bismuth oxide (Bi2O3) (space group R-3c), (0001) face, 9.2 Å thick by DFT-PBEsol => electron affinity (EA) 2.01 eV
GaAlN2 (space group P3m1), (11-20) surface, 4.8 Å film by HSE06@PBE => calculated energy band gap 2.72 eV
HfZrS4 (space group C2/m), sheet, 1 layer by DFT (LDA) => electron affinity (EA) 5.55 eV
TaMoCN (space group P3m1), (11-20) face, 4.4 Å thick by r²SCAN+SOC => N(E) within ~0.2 eV of E_F 0.368 states/eV per atom
C2As2Te (space group P-3m1), Se_{Te} center, substituted fraction x = 1/7 by DFT (LDA) => N(E) within ~0.4 eV of E_F 0.251 states/eV per atom
TiSn2S6 (space group C2/m), sheet, 2L by PBE+D3(BJ) => cleaving energy 0.36 J m⁻²
ScNb3Re2 (space group Cm), Ti substituting for Sc, 1 in 6 by DFT-PBE => N(E) within ~0.4 eV of E_F 0.598 states/eV per atom
cadmium oxide (CdO) (space group Fm-3m) by optB88-vdW (remark: doubtful) => N(E) within ~0.4 eV of E_F 0.044 states/eV per atom
TiVSi4 (space group F222), (110) face, 4.0 Å thick by DFT-PBE (remark: doubtful: it includes the strain energy of another functional's geometry) => surface energy σ 1.81 J m⁻²
Ge2STe (space group Cm), (010) face, 4.0 Å thick by DFT-PBEsol => ionisation energy 4.84 eV
Fe2CoMn2 (space group I4mm), neutral Mn vacancy (next to 4 Co and 4 Fe), 25-atom cell by DFT-PBEsol => average displacement of first-nearest-neighbor atoms away from the defect site -0.034 Å, largest host-atom relaxation distance 0.044 Å
Ca9SnGe2O3 (space group P-3m1) by DFT (LDA) (remark: doubtful: it includes the strain energy of another functional's geometry) => enthalpy of mixing ΔH_mix from the Pm-3m end members Ca3SnO and Ca3GeO 2.706 meV/atom
MgSn3O4 (space group I4mm) by rev-vdW-DF2 => ΔH_f -1.69 eV per atom
GaAl4Sb5 (space group Imm2), (100) face, 6.5 Å thick by SCAN => ionisation energy 5.05 eV
CdZn2Se3 (space group P3m1) by vdW-DF-cx => calculated max. energy gap near E_F 0.910 eV, calculated energy gap between occupied and unoccupied states 0.910 eV
alpha-quartz SiO2 (space group P3221), (0001) surface, 9.1 Å film by DFT-PBEsol => ionisation energy 8.38 eV; vs experiment: SiO2 (amorphous): ionisation energy = 9.4 eV